First-principles data

| crystal | symmetry | system | method | theoretical E_gap [eV] |
|---|---|---|---|---|
| rhombohedral La6UO12 | R-3, #148 | +1.5% biaxial strain in the (0001) plane | HSE06 | 3.73 |